Calculated properties

Crystal, Case, Method, Remark, Mean Bader charge of Eu [e], Mean Bader charge of Hf [e], Mean Bader charge of Zr [e], Mean Bader charge of O [e]
"P42/nmc-phase Hf₀.₅Zr₀.₅O₂ whose cation sites are 18.8% Eu and whose O sites are 4.69% vacant, the vacancies compensating the dopant", "no applied stress, one SQS realization with cell contents Hf₁₃Zr₁₃Eu₆O₆₁", r2SCAN+rVV10, "the tetragonal cell is distorted, and is tetragonal only on average; nearer to cubic than to tetragonal", 2.22, 2.73, 2.69, -1.37